{"compound": "Cs2GeF6", "space_group": "Fm-3m, #225", "method": "HSE06 hybrid DFT", "electronic contribution to the dielectric constant": 1.98, "refraction index": 1.41, "birefringence": 0.000, "reflectivity below the band gap": 0.029, "electronic polarizability [Å³ per formula unit]": 10.7}
{"compound": "LaAuIn", "space_group": "P-62m, #189", "method": "r2SCAN meta-GGA", "ρa(300 K) [μΩ cm]": 66, "resistivity parallel to c at 300 K [μΩ cm]": 29}
{"compound": "CdZn3Se4", "space_group": "P-4m2, #115", "method": "r2SCAN+rVV10 and r2SCAN", "maximum thickness-shear electromechanical coupling coefficient k² [%]": 0.6, "maximum effective transverse piezoelectric stress constant of a clamped thin film [C m⁻²]": 0.14, "maximum energy harvesting figure of merit [GPa]": 0.2}
{"compound": "ScTaIr2Sb2", "space_group": "Pmn21, #31", "system": "hole carriers", "method": "r2SCAN+SOC", "remark": "The undoped crystal's own electrons and holes change the coefficient by 10 μV/K or more up to 10¹⁹ per cm³ at 900 K, and the second set's often at heavier doping and lower temperature too. Those values hang on the gap, and on giving electrons and holes the same relaxation time. HSE06 gives these bands a gap of 1.12 eV", "600 K Seebeck coefficient when doped to 1e+18 carriers per cubic centimeter [μV/K]": 571, "600 K Seebeck coefficient when doped to 1e+19 carriers per cubic centimeter [μV/K]": 378, "600 K Seebeck coefficient when doped to 1e+20 carriers per cubic centimeter [μV/K]": 187, "600 K Seebeck coefficient when doped to 1e+21 carriers per cubic centimeter [μV/K]": 60}